Computed values

[LDA] TaSbO5 (space group I4mm): calculated Eg = 1.6 eV
[GGA-PBEsol] InGaAlP₃ (space group Cm, #8), at a pressure of 4 GPa: calculated min. direct gap = 1.575 eV
[HSE] TaVO₅ (space group P2₁/m, #11), at a pressure of 6 GPa: calculated Eg = 3.0 eV
[GGA-PBEsol] Te₂PbO₆ (space group P2₁/c, #14) (remark: doubtful): volume = 16 Å³ per atom
[GGA-PBEsol] HfZrGe₂O₈ (space group P422, #89), biaxially strained by +1.2% in the (001) plane: volume = 10 Å³ per atom
[GGA-PBEsol] Mg₂LaCo₉ (space group R3̄m, #166) (remark: doubtful): net magnetization = 1.0 μB per atom
[GGA-PBE] InGaN₂ (space group P3m1, #156): formation energy per atom = -0.1 eV/atom
[HSE06@PBE] LaYGa2O6 (space group P4/mmm): calculated Eg = 4.7 eV